Task: estimate the PBEsol on HSE06 geometries result for an N vacancy (charge +1; 4.0 Å into the Al0.25Ga0.75N from the interface at the Ga face (0001) of Al0.25Ga0.75N; nearest its centre are Ga at 1.9 Å, Al at 2.0 Å and Ga at 2.0 Å) in a stack of Al2O3 on (0001) Al0.25Ga0.75N (remark: atoms' shifts narrowly missed their lab check; one small model of the interface; the glass has partly ordered).
Answer: defect-induced initial-state ΔE_B(Ga 2p) for one atom at a distance of 3.2 Å from the defect center 0.40 eV, initial-state contribution to the defect-induced N 1s binding-energy shift ΔE_B, averaged over 3 atoms 3.2 Å from the defect center (algebraically lower of 2 distinct shifts at that distance) 0.43 eV, initial-state ΔBE(N 1s) due to the defect (avg. of 2 atoms, higher ΔBE of 2 site types 3.2 Å from defect center) 0.52 eV and defect-induced initial-state ΔE_B(N 1s) for one atom at a distance of 3.3 Å from the defect center 0.45 eV